Computed values

Formula & Symmetry & System & Theory & Shear modulus G [GPa] & Young modulus [GPa] & experiment \\
\hline
NbTiBO & Cmcm & - & PBE & 133 & 336 & - \\
gaspéite (NiCO$_3$) & - & - & r2SCAN+U & 77 & 197 & - \\
HfK$_2$As$_2$ & Ibam & - & r2SCAN+rVV10 & 9 & 24 & - \\
GaMn$_3$N & Pm$\bar{3}$m & - & r2SCAN & 67.4 & 168 & - \\
ordered RhIn$_{0.5}$Al$_{0.5}$ & Fm$\bar{3}$m & - & r2SCAN & 59 & 161 & - \\
YBO$_3$ & Pnma & - & r2SCAN & 52 & 139 & - \\
AlRuMnCr & F$\bar{4}$3m & - & r2SCAN & 86 & 216 & - \\
ReTi$_2$ & I4/mmm & - & r2SCAN & 71 & 187 & - \\
WB & Pnma & - & PBE & 141 & 371 & WB (β, orthorhombic Bf CrB-type, Cmcm): Young's modulus = 608 GPa \\
Cd$_7$Ti$_2$B$_2$ & P$\bar{6}$m2 & - & r2SCAN & 32 & 81 & - \\
Al$_3$O$_3$N & R$\bar{3}$m & - & r2SCAN & 149.8 & 370 & Al3O3N (spinel, Fd-3m): Young's modulus = 330 GPa (298 K) \\
InRh$_2$Mg & Fm$\bar{3}$m & - & r2SCAN & 79 & 204 & - \\
EuZn₂Sb₂ & P-3m1 & - & r2SCAN & 22 & 57 & - \\
MoHfBa$_2$O$_6$ & I4/mmm & - & r2SCAN+U & 93.6 & 238 & - \\
KY(CO3)2 & R-3 & - & r2SCAN+rVV10 & 21 & 54 & - \\
BeAl2C2 & P63/mmc & - & PBE & 133.9 & 317 & - \\
PtMg$_2$Ca & Cmcm & - & r2SCAN & 24 & 61 & - \\
SrCaV2O6 & Fm-3m & - & r2SCAN & 114 & 288 & - \\
Lu3RhPd2Sn3 & P-62m & - & r2SCAN & 45 & 120 & - \\
HfHgSe$_2$ & P$\bar{3}$m1 & - & r2SCAN+rVV10 & 20 & 48 & - \\
LaAgCdAs2 & P3m1 & - & r2SCAN+rVV10 & 30 & 80 & - \\
Z phase (NbCrN) & - & - & r2SCAN & 163 & 395 & - \\
Cs2SiF6 & Fm-3m & - & r2SCAN & 7 & 19 & - \\
CrOs$_2$Ge & Fm$\bar{3}$m & - & r2SCAN & 157 & 398 & - \\
AgTl$_2$SbSe$_4$ & I$\bar{4}$2m & - & r2SCAN+rVV10 & 11.9 & 31.4 & - \\
WC-type VN & - & - & r2SCAN & 279 & 664 & VN (Fm-3m): shear modulus = 159 GPa (isotropic average); VN (cubic, Fm-3m): Young's modulus = 380 GPa (298 K) \\
Pr3Pt3Bi4 & I-43d & - & r2SCAN & 22 & 60 & - \\
Heusler InAu$_2$Sc & - & - & r2SCAN & 25 & 71 & - \\
half-Heusler YNiBi & F-43m & - & r2SCAN+rVV10 & 57 & 141 & - \\
CaHBO$_3$ & P2$_1$ & - & r2SCAN+rVV10 & 35 & 90 & - \\
AuAg & I4$_1$/amd & - & r2SCAN & 28 & 78 & - \\
Ru$_2$BaSb$_2$ & I4/mmm & no spin & r2SCAN & 35 & 88 & - \\